Q: What does RPBE on r2SCAN geometries give for W in solid solution in orthorhombic Ni2Si (dinickel silicide) (Pnma) (rich limits set by the pure elements or spontaneous vacancies, ignoring other compounds) (remark: the same calculation in r2SCAN missed its lab check)?
A: The equilibrium Ea for Ni-vacancy-assisted diffusion from the ground-state site, Ni-rich is 2.79 eV and the equilibrium activation energy for diffusion by the Ni vacancy mechanism, relative to its most stable site (Si-rich limit) is 1.86 eV.

Task: estimate the RPBE on r2SCAN geometries result for Ti in solid solution in cubic NiSi2 (nickel disilicide) (Fm-3m) (rich limits set by the pure elements or spontaneous vacancies, ignoring other compounds) (remark: the same calculation in r2SCAN missed its lab check; this route is in doubt).
Answer: equilibrium Ea for Ni-vacancy-assisted diffusion from the ground-state site, Ni-rich 6.17 eV and equilibrium activation energy for diffusion by the Ni vacancy mechanism, relative to its most stable site (Si-rich limit) 3.83 eV